When CH3CH2C/Mo(110) is calculated with rev-vdW-DF2, the nearest-neighbour C_ads–Mo_surf distance is 2.07 Å, the length of the longest C-C bond within the adsorbed species is 1.53 Å and the length of the longest C-H bond within the adsorbed species is 1.11 Å.

We ran rev-vdW-DF2 on 1,3-dimethylimidazol-2-ylidene adsorbed on bare β-Mo2N(001) (molecular adsorption, coverage 0.69 nm⁻²) (remark: the surface is metastable, as it has a lower form) and found that its shortest interfacial C-Mo bond, adsorbate C to substrate Mo is 2.04 Å.